First-principles data

| Formula | Case | Theory | Remark | Core-level Hf 4f7/2 binding-energy shift (relative to the substrate's own line) [eV] |
|---|---|---|---|---|
| fluorinated (-111) face of monoclinic-phase HfO2 carrying 18.3 fluorine atoms per square nanometer | surface Hf atom (bonded to 3 O and 4 F, and to Cl of the adsorbate; 2.0 Å below the adsorbate-free surface's top heavy atom) beside intact adsorbed ZrCl4, coverage 0.76 per nm² | HSE06 ΔSCF on r²SCAN+rVV10 geometries | its lab check passed, but had no case like this; the surface is metastable, as it has a lower form; partly dissociated, with a bond stretched by over 18%; less sure, as electrons probably drifted into a level that the hole pulls down; less sure for a transition metal in a compound | 1.05 |